Q: What does LDA give for CaY2Au2AgIn3 (space group Cm) (remark: doubtful: it includes the strain energy of another functional's geometry)?
A: The ΔH$_{f}$ is -0.70 eV per atom.

Task: estimate the vdW-DF3-opt1 result for C$_{6}$H$_{10}$BrNPbS$_{2}$ (space group No. 2) (remark: doubtful: it includes the strain energy of another functional's geometry).
Answer: ΔH$_{f}$ -0.23 eV per atom

Q: What does SOGGA give for Sr3Cu2Zn2Sb4 (space group P-3m1)?
A: The ΔH$_{f}$ is -0.57 eV per atom.

Q: What does vdW-DF-C09 give for Mn7Ga2O6 (space group C2/m) (remark: doubtful: it includes the strain energy of another functional's geometry)?
A: The ΔH$_{f}$ is -1.12 eV per atom.

Q: What does SCAN give for Ba$_{2}$Pd$_{4}$Zn$_{3}$Ga (space group No. 115) (remark: doubtful: it includes the strain energy of another functional's geometry)?
A: The ΔH$_{f}$ is -0.58 eV per atom.

Q: What does AM05 give for Ba$_{2}$HfOS$_{3}$ (space group No. 71)?
A: The ΔH$_{f}$ is -2.46 eV per atom.

Q: What does r2SCAN+rVV10 give for YPt$_{2}$Ge$_{2}$ (space group No. 139)?
A: The ΔH$_{f}$ is -0.87 eV per atom.

Q: What does vdW-DF-C09 give for RuCoSi (space group P4/nmm) (remark: doubtful: it includes the strain energy of another functional's geometry)?
A: The ΔH$_{f}$ is -0.35 eV per atom.

Task: estimate the MACE-MPA-0 (machine-learned potential) result for In$_{2}$Ga$_{5}$N$_{7}$ (space group No. 160).
Answer: ΔH$_{f}$ -0.30 eV per atom

Task: estimate the MACE-MPA-0 (machine-learned potential) result for RuPt$_{2}$AgCu$_{4}$ (space group No. 166).
Answer: ΔH$_{f}$ 0.08 eV per atom

Task: estimate the r²SCAN result for TiCu2Al (space group P63/mmc).
Answer: ΔH$_{f}$ -0.28 eV per atom

Task: estimate the r²SCAN result for Al2GaP3 (space group Immm).
Answer: ΔH$_{f}$ -0.25 eV per atom

Task: estimate the PBEsol+D3(BJ) result for ZnIn$_{3}$AsSe$_{4}$ (space group No. 1) (P1 ordering, 44% unlike pairs) (remark: doubtful: it includes the strain energy of another functional's geometry).
Answer: ΔH$_{f}$ -0.40 eV per atom

Q: What does r²SCAN give for Sn$_{4}$FeAl$_{2}$O (space group No. 164)?
A: The ΔH$_{f}$ is 0.12 eV per atom.

Task: estimate the r²SCAN result for MoRuIrO$_{6}$ (space group No. 164) (P$\bar{3}$m1 ordering, 33% unlike pairs) (remark: not the ground state).
Answer: ΔH$_{f}$ -1.18 eV per atom

Task: estimate the GGA-PBEsol result for BaIrBi2 (space group Cmcm).
Answer: ΔH$_{f}$ -0.43 eV per atom